First-principles data

* gaseous NbOBr⁻, quartet, anion of: bromooxoniobium: ωB97X-D3(BJ) Hirshfeld charge q(Nb) -0.01 e, Hirshfeld charge q(O) -0.54 e, Hirshfeld charge q(Br) -0.45 e, Hirshfeld ρ_s(Nb) 2.94, Hirshfeld ρ_s(O) -0.01, Hirshfeld ρ_s(Br) 0.07
* gaseous NbCl5(NH3), name: amminepentachloroniobium: ωB97X-D3(BJ) Hirshfeld charge q(Nb) 0.72 e, least positive Hirshfeld partial charge among the chlorine atoms -0.20 e, highest Hirshfeld charge on any Cl atom -0.12 e, Hirshfeld ligand charge q(NH₃) 0.23 e
* gaseous NbCl5(CO), name: carbonylpentachloroniobium: ωB97X-D3(BJ) Hirshfeld charge q(Nb) 0.70 e, least positive Hirshfeld partial charge among the chlorine atoms -0.18 e, highest Hirshfeld charge on any Cl atom -0.10 e, Hirshfeld charge on the CO ligand 0.11 e
* gaseous NbCl, name: niobium monochloride: ωB97X-D3(BJ) Hirshfeld charge q(Nb) 0.28 e, Hirshfeld charge q(Cl) -0.28 e, Hirshfeld ρ_s(Nb) 3.91, Hirshfeld ρ_s(Cl) 0.09